First-principles data

crystal, space group, case, method, result
Ta₂AsP, "P6̄m2, #187", -, DFT (PBE), "near-Fermi-level density of states (DOS, window half-width ≈ 0.2 eV) 0.157 states/eV per atom"
KLaCrO3, C2, -, DFT (PBEsol), lattice parameter a 5.267 Å; lattice constant b 12.52 Å; unit-cell parameter c 3.540 Å; D_calc 5.339 g cm⁻³; mean NN distance 2.110 Å; lattice parameter β (conventional cell) 132.2 deg
CuAl₄, "Ccce, #68", at 5 GPa, DFT (PBEsol), mean atomic volume 15.7 A^3/atom
Si₈CGe₇, "C2, #5", -, HSE06@PBE, calculated band gap E_g 0.92 eV
Zn₂SeTe, "R3m, #160", -, SevenNet-0 (machine-learned potential), mean atomic volume 26.6 A^3/atom
Li₃PbGaTe₄, "P4̄3m, #215", -, PW91, E_f -0.53 eV atom⁻¹
LuNbSe₆, -, ultrathin sheet, DFT (PBE), E_f -0.85 eV atom⁻¹
Nb₄AsP₃, "Cm, #8", -, DFT (PBE), E_f -0.94 eV atom⁻¹